Simulation summary

Compound	Space group	Case	Functional	E_ad of F using HSE06 [eV]
lime (CaO)	-	(100) facet	the study of adsorption in HSE06 (starting from r²SCAN's structures)	1.175
BaMgO2	P3121	(01-12) facet	the study of adsorption in HSE06 (starting from r²SCAN's structures)	-1.104
Ba3CaO4	Amm2	(010) facet	the study of adsorption in HSE06 (starting from r²SCAN's structures)	0.09
Ruddlesden-Popper SrLa2Al2O7	-	(100) facet	the study of adsorption in HSE06 (starting from r²SCAN's structures)	0.564
Ba2InGaO5	Imma	(141) surface	the study of adsorption in HSE06 (starting from r²SCAN's structures)	-0.74